According to PBEsol, a (100)-oriented Co3Pt surface (I4/mmm) (5.4 Å film) has an E_surf of 2.81 J/m2.
At the HSE12s level, Mo4WAl (C2/m) shows a calculated band gap of 0.00 eV.
At the r²SCAN level, the (010) surface of Pb2SeTe (C2/m) (11.1 Å film) shows an E_surf of 0.40 J/m2.
At the HSE06+D3(BJ) level, Te2SeO7 (Pmn21) (remark: doubtful: it includes the strain energy of another functional's geometry) shows an E_f of -0.83 eV per atom.